DFT results

Q: What does r²SCAN+rVV10 give for an individual Sn atom on the (110) surface of Ta?
A: The minimum adatom–Ta distance at the TS of the lowest-barrier hop is 2.84 Å, the transition-state height above the clean surface's topmost atom, for the lowest-barrier hop is 2.38 Å, the net atomic charge from Bader analysis at the saddle of the easiest hop is -0.22 e and the Hirshfeld spin moment (absolute value) of the diffusing adatom at the top of the lowest hopping barrier is 0.00 μ_B.